First-principles data

| compound | space group | system | method | remark | result |
|---|---|---|---|---|---|
| bilayer of boron phosphide on MoSSe (Se-Mo-S from the bottom) in AbA Bc stacking | - | anion positions in capital letters, lowest plane first, strained to remove the lattice mismatch | r2SCAN+rVV10 | not checked against measurements | interlayer distance between facing atomic planes 3.360 Å; electrostatic potential difference (vacuum above minus vacuum below) -553.7 mV; interlayer shear mode frequency in the rigid-layer approximation 27.5 cm⁻¹; layer-breathing mode (LBM) frequency for rigid layers 56.5 cm⁻¹; areal density of electrons transferred from the bottom to the top layer -7.87 ×10¹² cm⁻² |
| zb-GaN:Sr,Ge with Sr on 8.33% and Ge on 8.33% of cation sites | - | σ = 0, single SQS configuration, Ga₄₀Sr₄Ge₄N₄₈ | r2SCAN+rVV10 | not checked against measurements | unit-cell dimension a 4.567 Å |
| bare Co(0001) | - | reaction GaMe3 → GaMe2* + Me* (dissociative adsorption), 0.84 nm² cell | r2SCAN+rVV10 | - | ZPE(adsorbed state before reaction) − ZPE(separated reactants) -0.02 eV; ZPE correction to the reaction energy, separated reactants → product -0.02 eV |
| gallium zinc oxide (amorphous, 5 Ga per 1 Zn) | - | O atom (bonded to 3 Ga; 2.59 Å from the defect) at interstitial H (charge -1; as H on metal; nearest metals Ga at 1.6 Å, Ga at 2.6 Å, Ga at 2.7 Å, Ga at 2.8 Å and Zn at 2.9 Å) | HSE06 on r2SCAN geometries | such values missed their lab check; a learned potential made the glass; usually not the lowest form at this charge | nuclear quadrupole coupling constant C_Q of ¹⁷O 4.27 MHz |
| elementary step *MoO₂I₂ + *BH₂ → *MoO₂I + *BH₂I on the Mo(111) surface | - | - | harmonic transition-state theory on r2SCAN+rVV10//rev-vdW-DF2 | the same calculation in rev-vdW-DF2 missed its lab check on barriers; a bond is so stretched that an adsorbate may be little more than its pieces; the path's real top is probably higher; only an estimate, as no saddle converged | log10(k_f/s⁻¹) at 200 °C, per site at unit coverages -28.9; log10(k_f/s⁻¹) at 300 °C, per site at unit coverages -21.2; log10(k_f/s⁻¹) at 400 °C, per site at unit coverages -15.8 |
| a-InGaZnO (In:Ga:Zn = 3:1:1) | - | O atom (bonded to 3 In; to 3 In and 1 Ga without the defect; 3.36 Å from the defect) at an O vacancy (charge 0; the missing O was bonded to 4 In; nearest metals In at 1.8 Å, In at 2.1 Å, In at 2.4 Å, In at 2.6 Å and In at 3.8 Å) | HSE06 on r2SCAN geometries | such values missed their lab check; a learned potential made the glass | nuclear quadrupole coupling constant C_Q of ¹⁷O 3.44 MHz |
| CH4 adsorbed on bare GaP(110) | - | coverage 0.80 per nm², intact | RPBE-D3//r2SCAN+rVV10 | the same calculation in r2SCAN+rVV10 missed its lab check | E_ad (negative values indicate attraction to the surface) -0.15 eV |
| beta-Ga₂O₃ | C2/m | Zn(Ga)–In(Ga) center, charge 0, spin 1/2, on the Ga site with 4 O at a mean 1.84 Å and the Ga site with 6 O at a mean 2.00 Å, about Cs symmetry, nucleus: Ga with 4 O at 1.83 to 1.87 Å, 4.44 Å from the atom with the most spin, mean of 2 alike | hybrid DFT (HSE06) | the isotropic part lacks core polarization | gallium-69 hyperfine parameter along the principal axis of weakest coupling -1.84 MHz; gallium-69 hyperfine parameter along the principal axis of second-strongest coupling -3.91 MHz; largest-magnitude principal value of the ⁶⁹Ga hyperfine tensor -4.20 MHz |
| amorphous InGaZnO₄ | - | O atom (bonded to 1 In, 1 Ga and 1 Zn; 3.07 Å from the defect) at an O vacancy with one H 2.7 Å away (charge -1; as H on metal; the missing O was bonded to 1 In and 3 Zn; the metals nearest to the vacant site are In at 1.4 Å, Zn at 2.2 Å, Zn at 2.4 Å, Zn at 3.0 Å and In at 3.2 Å) | LAK on r2SCAN geometries | such values missed their lab check; a learned potential made the glass; metals trap two of the electrons, and in HSE06 such forms are almost never as stable as charge +1; includes a lasting rearrangement of the glass | nuclear quadrupole coupling constant C_Q of ¹⁷O 5.69 MHz |
| interstitial O near the interface of amorphous HfO2 on amorphous Al2O3 | - | 3.2 Å into the amorphous HfO2 from interface 2, bonded to 1 Al + 1 Hf + 1 O at charge +2, bonded to 1 Al + 2 Hf at charge -2 | TASK | one site in one model; the same calculation in HSE06 missed its lab check | U_eff (q = 0) 0.50 eV |
| indium gallium oxide (amorphous, 2 In per 1 Ga) | - | In atom (bonded to 6 O; 3.97 Å from the defect) at interstitial H (charge +1; as a hydroxyl; nearest metals In at 2.6 Å, In at 2.8 Å, In at 2.8 Å, Ga at 3.3 Å and In at 3.6 Å) | LAK on r2SCAN geometries | such values missed their lab check, which had only other elements; a learned potential made the glass | QCC C_Q for In-115 -352 MHz |
| bare bixbyite Y2O3(111) | - | reaction Y(tfac)3* + 3 H* (on O) → Y vacancy holding 3 H + Y(tfac)3(g) (tfac = trifluoroacetylacetonate) at a top Y atom (originally bonded to 5 O), 1.94 nm² cell | ωB97M-V//r2SCAN+rVV10 | not checked against measurements; a state may be metastable | etch product desorption energy 6.51 eV |